DFT results

When a Ru atom (bonded to 8 C, and to W of the surface) of intact adsorbed RuCpEt(CO)2 on clean (110) surface of tungsten (coverage 0.88 × 10¹⁴ cm⁻²) is calculated with r2SCAN ΔSCF on r2SCAN+rVV10 geometries (remark: its lab check passed, but had no case like this; its calibration, in a metal, may not carry over; less sure for a transition metal in a compound), the EB(Ru 3d5/2) (EF = 0, calibrated to one experimental line) is 280.60 eV. When a surface Ru atom (bonded to 9 Ru, and to Ta of the adsorbate; level with the adsorbate-free surface's top heavy atom) beside intact adsorbed Ta(NtBu)(NEt2)3 on bare Ru(0001) (coverage 0.63 per nm²) is calculated with r2SCAN ΔSCF on r2SCAN+rVV10 geometries (remark: its lab check passed, but had no case like this), the EB(Ru 3d5/2) (EF = 0, calibrated to one experimental line) is 279.60 eV, the Ru 3d5/2 relative binding energy (substrate line set to zero) is -0.40 eV, the initial-state component of the Ru 3d5/2 binding energy shift with respect to the substrate line is -0.45 eV and the Ru 3d5/2 final-state shift vs. the substrate line is 0.05 eV. When a Ru atom (in a molecule with no bond to the surface; bonded to 10 C) of intact adsorbed (2,4-dimethylpentadienyl)(ethylcyclopentadienyl)ruthenium on β-Si3N4(0001) with 6.0 NH2 and 6.0 NH per nm² (coverage 0.67 per nm²) is calculated with PBEsol ΔSCF on r2SCAN+rVV10 geometries (remark: its lab check passed, but had no case like this; its calibration, in a metal, may not carry over; less sure for a transition metal in a compound), the Ru 3d5/2 binding energy (referenced to the vacuum level of the adsorbate-free surface, calibrated to one measured line) is 284.91 eV. We ran PBEsol ΔSCF on r2SCAN+rVV10 geometries on a Ru atom (bonded to 7 C) of intact adsorbed tricarbonyl(1,3-cyclohexadiene)ruthenium on hydroxylated monoclinic ZrO2(-111), with 4.5 bridging OH per nm² (coverage 0.75 per nm²) (remark: its lab check passed, but had no case like this; its calibration, in a metal, may not carry over; less sure for a transition metal in a compound) and found that its Ru 3d5/2 binding energy (referenced to the vacuum level of the adsorbate-free surface, calibrated to one measured line) is 286.73 eV. We ran RPBE ΔSCF on r2SCAN+rVV10 geometries on a Ru atom (bonded to 7 C, and to Ta of the surface) of intact adsorbed Ru(EtCp)2 on distorted cubic TaN(100) without adsorbates (coverage 0.65 × 10¹⁴ cm⁻²) (remark: its lab check passed, but had no case like this; the thin slab distorts; the surface is metastable, as it has a lower form; a lower magnetic state wasn't used; partly dissociated, with a bond stretched by over 18%; the slab is probably too thin, so it may be 0.4 eV off; its calibration, in a metal, may not carry over; a bond of the surface opens; less sure for a transition metal in a compound) and found that its EB(Ru 3d5/2) (EF = 0, calibrated to one experimental line) is 279.48 eV. We ran r2SCAN ΔSCF on r2SCAN+rVV10 geometries on a Ru atom (bonded to 3 O of the surface) of the adsorbed product of the step O-H* + O-Ru(EtCp)* → (O)2Ru* + EtCpH (earlier: Ru(EtCp)(dmpd) binds at O-H and loses dmpd as Hdmpd; dmpd = 2,4-dimethylpentadienyl) on amorphous SiO2 with 4.1 OH per nm² (coverage 0.69 per nm²) (remark: its lab check passed, but had no case like this; one small patch, and a learned potential made the glass; the surface is metastable, as it has a lower form; its calibration, in a metal, may not carry over; the product may have lower forms; less sure, as electrons probably drifted into a level that the hole pulls down; about the mean of a spin-split line; functionals disagree widely; less sure for a transition metal in a compound) and found that its Ru 3d5/2 binding energy (referenced to the vacuum level of the adsorbate-free surface, calibrated to one measured line) is 288.76 eV.